DFT results

Task: estimate the TPSS result for neutral v_O in α-quartz SiO2 (27 atoms/cell).
Answer: computed largest E_g near the Fermi energy 6.078 eV and computed electronic gap between occupied and empty levels 6.078 eV
Measurements on undoped SiO2 (quartz, P3121) find a band gap of 9.0 eV (approximate).

Task: estimate the PET-MAD-S 1.6+D3(BJ) (machine-learned potential) result for Pt2 S2 Se4 Sn1 (space group C2).
Answer: atomic volume 22 Å³/atom

Q: What does GGA-PBE give for Hf1 O8 Ti1 V1 Zr1 (space group Cmm2)?
A: The atomic volume is 12 Å³/atom.

Task: estimate the GGA-PBE result for a two-dimensional structure of In6 S2 Se3 Te1.
Answer: alloy formation energy referenced to the corresponding In3Se2S and In3Te2S sheets -1.855 meV per atom